orthorhombic Hf0.5Zr0.5O2 slab between the (111) surfaces of two TiN electrodes, Zr atom (bonded to 3 N at 2.21 to 2.26 Å and 1 O at 2.35 Å; 0.2 Å from the defect's centre; in the electrode's outer plane that the polarization points towards) at a Ti vacancy (in the electrode's outer plane that the polarization points towards) in a stack | LAK ΔSCF on r2SCAN geometries (remark: atoms' shifts narrowly missed their lab check; one small model of the interface; atoms move off their sites; the stack's own moments are left out; the oxide's binding energies are probably too high) | difference of the Zr 3d binding energy from that of gaseous ZrF4 (the solid's counted from the Fermi level, and the gas's from the vacuum level) -11.61 eV